First-principles data

monoclinic Li2MnSnS4 (Pc) by r2SCAN → magnetic moment per atom 0.00 μ_B/atom
monoclinic Ba2MoF8 (C2/m) by r²SCAN+U → magnetic moment per atom 0.18 μ_B/atom
triclinic BaCr2(P2O7)2 (P-1) by r²SCAN+U → magnetic moment per atom 0.00 μ_B/atom
Ag2FeSiS4 (Pc) by r2SCAN → magnetic moment per atom 0.00 μ_B/atom